α-cristobalite SiO$_2$(101) slab with 4.9 single Si–OH groups per square nanometer of surface, reaction O-SiH2(NHtBu)* + iPrOH → O-SiH2(OiPr)* + tBuNH2 (co-reactant's ligand exchange; following O-H* + SiH2(NHtBu)2 → O-SiH2(NHtBu)* + tBuNH2; the grafted Si is bonded to one O of the surface), 1.63 nm² cell | r2SCAN+rVV10 | length of the new Si-O bond in the product 1.67 Å | length of the new H-O bond in the product 0.97 Å